BiSbAsTe3SI(0001) slab (space group R3m)
functional: r2SCAN+rVV10
E_surf: 0.1 J m-2

Na4Ba3Ge2N6(001) slab (space group C2/m)
functional: r2SCAN
remark: may be polar
E_surf: 0.6 J m-2

TaAu2(10-12) slab (space group P6/mmm)
functional: r2SCAN+rVV10
E_surf: 2.1 J m-2

Ta2Nb6B(001) slab (space group Cmcm)
functional: r2SCAN
E_surf: 2.6 J m-2

V2B2C(01-15) slab (space group R-3m)
functional: r2SCAN
E_surf: 1.6 J m-2

AuGa(210) slab (space group Pnma)
functional: r2SCAN+rVV10
E_surf: 1.1 J m-2

CdSi7P2(001) slab (space group I-4m2)
functional: r2SCAN
E_surf: 0.8 J m-2

BaLaNb2O3N3(01-1) slab (space group P1)
functional: r2SCAN
E_surf: 1.3 J m-2